The (10-12) surface of C$_3$Hf$_4$N$_2$ReTa$_2$ (P6$_3$/mmc, No. 194) was studied in r2SCAN meta-GGA, where its surface energy equals 2.80 J/m².

Within HSE06 hybrid DFT, calcium selenate (Pbcn, No. 60) is found to have a calculated least direct gap of 4.26 eV and a calculated band gap with spin-orbit coupling of 4.25 eV.

GaMn$_4$NiRhSi (Pmm2, No. 25) was studied in r2SCAN meta-GGA, where its density equals 7.74 g/cm³, its energy above competing phases equals 49 meV/atom, its cohesive energy equals 4.20 eV/atom and its states at Fermi level equals 0.42 per eV per atom.

Within r²SCAN+U, Cu$_{15}$Fe$_3$N$_2$O$_{37}$Sc$_{16}$Ti$_2$ (P-62m, No. 189) (remark: the magnetic order is undecided) is found to have a net moment of 0.07 μB per atom.

Within r2SCAN meta-GGA, MgBeSe2 (I-42d) is found to have a shear modulus of 30 GPa and a Young's modulus of 78 GPa.

Within r2SCAN meta-GGA, Co$_3$In$_3$Tl$_4$ (Im-3m, No. 229) is found to have a density of 10.35 g/cm³, a cohesive energy of 2.74 eV/atom and a states at Fermi level of 0.361 per eV per atom.

Within r2SCAN meta-GGA, dicobalt nitride (P-4m2, No. 115) is found to have a bulk modulus of 188 GPa.

Within r2SCAN meta-GGA, Mn3MoN4 (Pnma) is found to have a density of 5.09 g/cm³, an energy above competing phases of 65 meV/atom and a cohesive energy of 4.86 eV/atom.

Within r²SCAN+rVV10, NiSe (F-43m) is found to have a density of 6.28 g/cm³, a cohesive energy of 4.03 eV/atom and a states at Fermi level of 0.954 per eV per atom. In the lab, NiSe (mäkinenite, R3m) shows a density of 7.23 g/cm³. In the lab, NiSe (phase not stated) shows a cohesive energy of 728 kJ/mol (heats of formation).

Within r²SCAN+U+rVV10, Mg$_3$O$_5$Te (P3$_1$21, No. 152) (NSP calculation) is found to have a volume of 11.4 Å³ per atom.

FNbO$_3$Sn (Cc, No. 9) was studied in HSE06 hybrid DFT, where its calculated least direct gap equals 3.29 eV, its density equals 5.18 g/cm³ and its energy above competing phases equals 24 meV/atom.

Within HSE06 hybrid DFT, Ge₆AsTe₆Br₃ (R3m) (carriers: electrons) is found to have a least vertical distance from the electrons' band to the next, near its edge, in HSE06, up to 5 eV of 0.02 eV.

CGaN$_3$Zn (Cc, No. 9) was studied in HSE06+D3, where its calculated band gap equals 3.68 eV.

As$_3$Ca$_3$Zr$_4$ (I4/mmm, No. 139) was studied in r2SCAN meta-GGA, where its energy of formation equals -0.81 eV per atom.

Within r²SCAN+U, Co$_3$O$_{14}$Sb$_4$Zn (P6$_3$, No. 173) is found to have a calculated least direct gap of 1.67 eV.

BaBi$_2$CdIn (I-4m2, No. 119) was studied in r²SCAN+rVV10, where its energy of formation equals -0.43 eV per atom.

CuMn$_4$SbTe$_3$ (Cm, No. 8) was studied in r²SCAN+rVV10, where its energy of formation equals -0.31 eV per atom.

Within r2SCAN meta-GGA, Mn$_3$NiTiZr (R3, No. 146) is found to have a density of 6.70 g/cm³, a cohesive energy of 4.31 eV/atom and a states at Fermi level of 0.799 per eV per atom.

Within HSE06 fit to orders, Monte Carlo, Ni$_7$O$_8$ (Fm-3m, No. 225) (transition: Néel) is found to have a Néel temperature by the fit to orders in HSE06 of 285 K.

BaHgIn$_2$Te$_4$ (P4/nbm, No. 125) was studied in r²SCAN+rVV10, where its volume equals 33.7 Å³ per atom.

Within r2SCAN meta-GGA, Ta2Ru3 (Pnma) is found to have a shear modulus of 111 GPa and a Young's modulus of 292 GPa.

CO$_4$Zr (P-1, No. 2) was studied in r²SCAN+rVV10, where its density equals 3.68 g/cm³, its energy above competing phases equals 44 meV/atom and its cohesive energy equals 6.73 eV/atom.

Within HSE06 fit to orders, PbCu6O8 (Fm-3m) (transition: Néel) is found to have a Curie-Weiss temperature by the fit to orders in HSE06 of -171 K.

Within r2SCAN meta-GGA, MnSi$_2$Th (Cmcm, No. 63) is found to have a net moment of 0.00 μB per atom.